wurtzite GaN (P6_3mc), Zn at the Ga position neighboring Cd at the Ga position, charge 0, spin 1, about C1 symmetry, nucleus: Ga with 4 N at 1.93 to 1.95 Å, 4.8 Å from the atom with the most spin
functional: DD-PBE0 on HSE06 geometries
C_Q(⁶⁹Ga): 13.1 MHz
Voronoi atomic spin population ρ: -0.004 electrons